DFT results

With r2SCAN on HSE06 geometries, we obtain for a silicon-site vacancy (VSi) in hafnium(IV) silicate (I41/amd) (charge -1, spin 1/2, about C1 symmetry, nucleus: Hf with 8 O at 2.08 to 2.26 Å, 3.08 Å from the atom with the most spin) (remark: the isotropic part lacks core polarization) an isotropic ¹⁷⁷Hf hyperfine coupling a of -5.81 MHz and an axial ¹⁷⁷Hf hyperfine coupling b (A∥ = a + 2b) of 0.52 MHz.
With DD-PBE0 on HSE06 geometries, we obtain for an oxygen interstitial (O_i) in ferroelectric orthorhombic hafnium(IV) oxide (charge -1, spin 1/2, about C1 symmetry, nucleus: Hf with 8 O at 2.06 to 2.49 Å, 2.1 Å from the atom with the most spin) (remark: this charge is never the stable one; the electron may be partly the host's own; the isotropic part lacks core polarization) an isotropic ¹⁷⁷Hf hyperfine coupling a of -24.4 MHz and an axial ¹⁷⁷Hf hyperfine coupling b (A∥ = a + 2b) of 0.89 MHz.